First-principles data

low-density amorphous structure of InGaZnO4 at 5.53 grams per cubic centimetre, Ga atom (neighbours O at 1.76, 1.77 and 1.80 Å; nearest metal Ga at 2.94 Å; 2.39 Å from the defect) at an O vacancy (charge +2; the missing O was bonded to 1 In, 1 Ga and 2 Zn; nearest metals Ga at 2.4 Å, In at 2.5 Å, Zn at 2.5 Å, Zn at 2.8 Å and Ga at 3.2 Å) | HSE06 ΔSCF on r2SCAN geometries (remark: not checked against measurements; a learned potential made the glass; without the cell's charged background, about 0.2 eV higher per unit of positive charge) | Ga 2p binding energy relative to the average for gallium in the defect-free film 1.08 eV
Al(CH2CHCH2)Cl* → AlCl* + CH2CHCH2* on Al/Ni-terminated NiAl(110) | rev-vdW-DF2 (remark: the saddle has no imaginary mode on a rigid slab) | r(Al···C) of the scissile bond in the transition structure 3.29 Å | net Bader charge of the adsorbate at the transition state -0.11 e | change in forward activation energy on including zero-point energy -0.03 eV
reaction Rh(EtCp)(chd)* → Rh(chd)* + (EtCp)* on Rh(211), chd: 1,3-cyclohexadiene | harmonic transition-state theory on RPBE//rev-vdW-DF2 (remark: DFT didn't follow the whole path; the saddle is mainly another motion than the bond's breaking) | log10 of the rate constant of the forward reaction in s⁻¹ at 200 °C 12.6 | log10 of the rate constant of the forward reaction in s⁻¹ at 300 °C 12.7 | log10 of the rate constant of the forward reaction in s⁻¹ at 400 °C 12.8 | log10 of the reverse rate constant in s⁻¹ at 300 °C, per site at unit coverages -3.9 | log10 of the probability of reaction per surface impingement from the gas at 300 °C -1.4
amorphous In-Zn-O with In:Zn = 1:3, O atom (bonded to 4 In; 3.81 Å from the defect) at interstitial H (charge -1; as H on metal; nearest metals Zn at 1.6 Å, Zn at 1.9 Å, In at 2.9 Å, Zn at 3.0 Å and Zn at 3.0 Å) | HSE06 on r2SCAN geometries (remark: such values missed their lab check; a learned potential made the glass; usually not the lowest form at this charge) | ¹⁷O quadrupole coupling constant (C_Q) -1.95 MHz
reaction Ru(dmbd)(CO)3(g) + 1/2 (CH3)3CNH2(g) → Ru(s) + 3/2 dmbd(g) + 3/2 CO2(g) + 1/2 HCN(g), dmbd: 2,3-dimethylbutadiene | ωB97M-V with measured sublimation enthalpies (remark: this method missed its lab check) | enthalpy change of the reaction at 298 K 0.30 eV
(101) surface of α-cristobalite SiO2 with 4.9 Q³ silanols/nm², band of the Mo-O stretch of O bonded to Mo and Si (mixed with the Si-O stretch of O bonded to Mo and Si; one mode per cell) at the reacting site before the step O-MoCl4* + NH3 → O-MoCl3(NH2)* + HCl (earlier: MoCl5 binds at O-H and loses Cl as HCl), lateral cell size 1.6 nm² | rev-vdW-DF2 | avg. bond length (stretching bonds) 1.803 Å
monoclinic HfO2 [P21/c], interstitial Ni, charge -1, spin 1/2, about C1 symmetry, nucleus: Ni with 3 O at 1.94 to 2.14 Å and 5 Hf at 2.56 to 2.71 Å, part of the defect and with the most spin | r2SCAN on HSE06 geometries (remark: transition-metal guests' couplings missed their lab check; this charge is never the stable one; the orbital term is left out, and may be large) | b(⁶¹Ni) (A∥ = a_iso + 2b) 35.3 MHz
amorphous Ta2O5 surface with an OH density of 4.7 nm⁻², reaction O-H* + MoO2Cl2 → O-MoOCl2(OH)* at a full inhibitor layer of acetic acid (bound by AcOH + OH* → C2H3O2* + H2O; 3.9 per nm²), less one molecule per cell,, 1.27 nm² slab cell, gas phase at 10 Pa | transition-state theory on HSE06-D3(BJ)//r2SCAN+rVV10 (remark: not checked against measurements; from a constrained structure, not a true saddle; one patch of a glass that a learned potential made; other bonds change too; the product can fall back, so it assumes a further step that takes 1 s; the slab has a lower form; with estimated vibrations) | common logarithm of the net per-site reaction rate in s⁻¹ at 250 °C, competition from other reactions ignored -6.8 | common logarithm of the net per-site reaction rate in s⁻¹ at 400 °C, competition from other reactions ignored -5.7 | common logarithm of the net per-site reaction rate in s⁻¹ at 550 °C, competition from other reactions ignored -7.0
clean (110) surface of molybdenum, Mo(CO)6 adsorbed on a full inhibitor layer of butylamine (bound by BuNH2 → C4H10N* + ½ H2; 5.9 per nm²), lateral cell area: 1.54 nm² | r2SCAN+rVV10 (remark: not checked against measurements) | molecular adsorption energy (negative if bound) -0.40 eV
gas-phase reaction AlH2Cl → AlCl + H2 | r2SCAN-D4//PBE0-D3(BJ) (remark: the same calculation in ωB97M-V missed its lab check on main-group barriers; the program warned about an electronic state) | ΔH‡_298 (single step) 296.3 kJ mol⁻¹
a-In–Ga–Zn–O with cation ratio In:Ga:Zn = 2:2:1, O atom (bonded to 2 In and 1 Ga; 3.92 Å from the defect) at interstitial H (charge -1; as H on metal; nearest metals In at 1.9 Å, In at 2.0 Å, Zn at 2.5 Å, Ga at 2.7 Å and Zn at 3.1 Å) | r²SCAN (remark: not checked against measurements; a learned potential made the glass; usually not the lowest form at this charge; includes a lasting rearrangement of the glass; without the cell's charged background, about 0.2 eV higher per unit of positive charge; with the core hole its sign may differ) | O 1s binding energy shift in the initial-state approximation, relative to the O mean in the pristine film 0.40 eV | initial-state contribution to the O 1s binding energy shift, referenced to the same atom with no defect present 0.21 eV
amorphous In-Ga oxide (In:Ga = 1:2), In atom (neighbours O at 2.11, 2.17 and 2.23 Å; H at 2.11 Å; nearest metal Ga at 3.19 Å; 2.07 Å from the defect) with the most spin in its sphere at an O vacancy holding one H (charge 0; as H on metal; the missing O was bonded to 1 In and 3 Ga; nearest metals Ga at 2.1 Å, In at 2.1 Å, Ga at 2.3 Å, Ga at 2.4 Å and Ga at 3.3 Å) | r²SCAN (remark: a learned potential made the glass; this form is never the stable one in HSE06) | s-orbital spin population in the atom's PAW sphere 0.212 electrons | p-electron spin moment of the atom within its PAW sphere 0.079 electrons | d-projected spin population within the atomic PAW sphere -0.004 electrons
native cobalt oxide, modelled as wurtzite CoO(0001) with 5.7 bridging OH/nm², reaction HfCl4 → HfCl3* + Cl* at a full inhibitor layer of acetic acid (bound by AcOH + OH* → C2H3O2* + H2O; 5.7 per nm²), less one molecule per cell,, lateral cell area: 1.40 nm² | HSE06-D3(BJ)//r2SCAN+rVV10 (remark: not checked against measurements; other bonds change too) | reaction energy from the separated reactants to the adsorbed products -1.95 eV
monoclinic HfO2(010) between TiN(001) electrodes with 3.7 more O per nm², Ti atom (bonded to 2 O at 1.93 to 2.21 Å and 4 N at 2.02 to 2.25 Å; bonded to the added O; in the electrode's outer plane) at O on N's site (in the electrode's outer plane) in a stack | LAK ΔSCF on r2SCAN geometries (remark: atoms' shifts narrowly missed their lab check; one small model of the interface) | Ti 2p binding energy shift with respect to the same atom without the defect 0.01 eV
reaction BFCl⁺(g) → BF⁺(g) + Cl(g) | ωB97M-V//ωB97X-D3(BJ) (remark: not checked against measurements) | E_diss at 0 K 6.11 eV
bare CoSi2(111), ending in a Si-Co-Si trilayer, surface Si atom (bonded to 4 Co and 3 Si, and to W of the adsorbate; 1.6 Å below the adsorbate-free surface's top heavy atom) beside reacted WCl5 (split into Cl2W (on Co and Si), 2 × Cl (on Si) and Cl (on Co and Si)), coverage 0.91 per nm² | r2SCAN+rVV10 (remark: other products may be lower) | d_min(Si–Co) 2.18 Å | longest Si-Co bond distance 2.32 Å | shortest Si–Si bond length 2.56 Å | longest Si–Si bond 2.58 Å | Si–W bond length to the adsorbate 2.59 Å